When Mo2 Re2 S3 Te5 (P3m1, no. 156) is calculated with rVV10, the unit cell dimension a is 3.467 Å, the c is 26.76 Å, the density ρ is 7.741 g/cc and the average nearest-neighbor distance is 2.626 Å.
When Pd1 Ta4 (I4/m, no. 87) is calculated with DFT-r2SCAN, the unit cell dimension a is 7.176 Å, the c is 3.383 Å, the density ρ is 15.82 g/cc and the average nearest-neighbor distance is 2.815 Å.
We ran DFT-r2SCAN on Fe3 Ni1 Zr2 (R-3m, no. 166) (remark: not the ground state) and found that its unit cell dimension a is 4.958 Å, its c is 12.40 Å, its density ρ is 7.709 g/cc and its average nearest-neighbor distance is 2.629 Å.
We ran DFT-r2SCAN on Sn1 Ti3 (Pmmn, no. 59) (uniaxial strain ε = +2% along [001]) and found that its unit cell dimension a is 4.732 Å, its unit-cell parameter b is 5.684 Å, its c is 5.370 Å, its density ρ is 6.031 g/cc, its average nearest-neighbor distance is 2.830 Å and its shortest Sn nearest-neighbour distance is 2.843 Å. In the lab, unstrained Sn1 Ti3 (P63/mmc) shows a density of 6 g/cm³.
When B4 Mo3 Pt1 (Pmmm, no. 47) (uniaxial strain ε = +1.5% along [100]) is calculated with DFT-r2SCAN, the unit cell dimension a is 3.114 Å, the unit-cell parameter b is 3.185 Å, the c is 8.439 Å, the density ρ is 10.44 g/cc, the average nearest-neighbor distance is 2.069 Å and the shortest Pt nearest-neighbour distance is 2.344 Å.
We ran DFT-r2SCAN on MnGaB (Cmmm) and found that its unit cell dimension a is 2.813 Å, its unit-cell parameter b is 16.40 Å, its c is 2.805 Å, its density ρ is 6.953 g/cc and its average nearest-neighbor distance is 2.060 Å.
We ran DFT-HSE06 on Mg2LaBiO6 (R3) (R3 order with 25% unlike pairs) and found that its unit cell dimension a is 5.540 Å, its c is 14.15 Å, its density ρ is 6.523 g/cc and its average nearest-neighbor distance is 2.091 Å.
When Ge1 Lu4 O14 Sn3 (R-3m, no. 166) is calculated with DFT-HSE06, the unit cell dimension a is 7.205 Å, the c is 17.70 Å, the density ρ is 8.468 g/cc and the average nearest-neighbor distance is 2.041 Å.
When C14H22Cl2Cu2N4O2 (P-1, no. 2) is calculated with r²SCAN+D3(BJ) (remark: doubtful: two programs disagree under rVV10), the unit cell dimension a is 4.160 Å.
When Al2 As5 In4 N1 (P3m1, no. 156) is calculated with DFT-r2SCAN, the unit cell dimension a is 4.087 Å, the c is 20.09 Å, the density ρ is 5.154 g/cc, the average nearest-neighbor distance is 2.409 Å, the shortest In nearest-neighbour distance is 2.416 Å and the longest center-to-vertex distance in the In coordination polyhedron is 2.649 Å.
We ran DFT-r2SCAN on ZrNi2Ge (P63/mmc) (+0.8% biaxial strain in the (0001) plane) and found that its unit cell dimension a is 4.061 Å, its c is 8.056 Å, its density ρ is 8.116 g/cc, its average nearest-neighbor distance is 2.506 Å, its shortest Ni nearest-neighbour distance is 2.442 Å and its longest center-to-vertex distance in the Ni coordination polyhedron is 2.713 Å.
We ran DFT-r2SCAN on Ca3 N6 W2 (I4/mmm, no. 139) ((001) in-plane biaxial strain of -1%) and found that its unit cell dimension a is 3.854 Å, its c is 19.89 Å, its density ρ is 6.429 g/cc, its average nearest-neighbor distance is 2.047 Å, its shortest W nearest-neighbour distance is 1.820 Å and its longest center-to-vertex distance in the W coordination polyhedron is 1.973 Å.
We ran r²SCAN+D3(BJ) on S5 Se3 Ta1 W3 (Cm, no. 8) ((100) in-plane biaxial strain of +2%) and found that its unit cell dimension a is 25.58 Å, its unit-cell parameter b is 3.325 Å, its c is 5.759 Å, its density ρ is 7.852 g/cc, its average nearest-neighbor distance is 2.454 Å and its shortest S nearest-neighbour distance is 2.413 Å.
When SbPbF7 (P-1) is calculated with r²SCAN+rVV10, the unit cell dimension a is 4.682 Å, the unit-cell parameter b is 7.353 Å, the c is 7.560 Å, the density ρ is 6.312 g/cc, the average nearest-neighbor distance is 1.980 Å and the shortest Sb nearest-neighbour distance is 1.884 Å.
When Hf2 S4 Se2 Sn1 (P3m1, no. 156) ((0001) in-plane biaxial strain of -0.75%) is calculated with r²SCAN+D3(BJ), the unit cell dimension a is 3.652 Å, the c is 18.09 Å, the density ρ is 6.052 g/cc, the average nearest-neighbor distance is 2.571 Å, the shortest Se nearest-neighbour distance is 2.656 Å and the longest center-to-vertex distance in the Se coordination polyhedron is 2.661 Å.
When C2 F2 O4 Xe1 (C2/m, no. 12) (at 6 GPa) is calculated with rVV10, the unit cell dimension a is 5.920 Å, the unit-cell parameter b is 9.199 Å, the c is 4.420 Å, the density ρ is 3.565 g/cc, the average nearest-neighbor distance is 1.462 Å and the shortest O nearest-neighbour distance is 1.170 Å.
We ran DFT-r2SCAN on Co2 Cu1 Fe1 Ge8 La4 (Cm, no. 8) ((001) in-plane biaxial strain of -1.5%) and found that its unit cell dimension a is 8.536 Å, its unit-cell parameter b is 8.359 Å, its c is 8.834 Å, its density ρ is 7.460 g/cc, its average nearest-neighbor distance is 2.558 Å and its shortest La nearest-neighbour distance is 3.145 Å.
We ran r²SCAN+rVV10 on Cd1 Se1 Sn1 Te1 (P3m1, no. 156) and found that its unit cell dimension a is 4.277 Å, its c is 16.31 Å, its density ρ is 5.627 g/cc and its average nearest-neighbor distance is 2.772 Å.
We ran DFT-HSE06 on InGaAlSb3 (Cm) and found that its unit cell dimension a is 14.72 Å, its unit-cell parameter b is 4.441 Å, its c is 6.287 Å, its density ρ is 5.153 g/cc, its average nearest-neighbor distance is 2.688 Å and its cell angle beta (conventional cell) is 115.3 °.
When Al6 Cu1 (C2/m, no. 12) is calculated with DFT-r2SCAN, the unit cell dimension a is 4.839 Å, the unit-cell parameter b is 2.802 Å, the c is 15.74 Å, the density ρ is 3.528 g/cc, the average nearest-neighbor distance is 2.705 Å and the cell angle beta (conventional cell) is 96.12 °.
We ran DFT-PBEsol on Fe2Pd3Au (P4/mmm) (spins ferromagnetic) and found that its unit cell dimension a is 2.722 Å, its c is 11.37 Å, its density ρ is 12.37 g/cc and its average nearest-neighbor distance is 2.631 Å.
We ran DFT-r2SCAN on H2 Lu1 O2 S2 Y1 (Pm, no. 6) ((001) in-plane biaxial strain of +2.4%) and found that its unit cell dimension a is 5.536 Å, its unit-cell parameter b is 3.971 Å, its c is 6.212 Å, its density ρ is 4.850 g/cc, its average nearest-neighbor distance is 1.747 Å and its shortest O nearest-neighbour distance is 0.973 Å.
We ran DFT-r2SCAN on Al1 Mg2 Ni1 (P6_3/mmc, no. 194) (uniaxial strain ε = +1.5% along [1-100]) and found that its unit cell dimension a is 4.286 Å, its c is 8.491 Å, its density ρ is 3.338 g/cc, its average nearest-neighbor distance is 2.632 Å, its shortest Ni nearest-neighbour distance is 2.448 Å and its longest center-to-vertex distance in the Ni coordination polyhedron is 2.487 Å.
We ran DFT-HSE06 on As3 Ga5 N1 P1 (P1, no. 1) (42% unlike-species pairs, Cm ordering) and found that its unit cell dimension a is 3.828 Å, its unit-cell parameter b is 6.610 Å, its c is 8.470 Å, its density ρ is 5.244 g/cc and its average nearest-neighbor distance is 2.235 Å.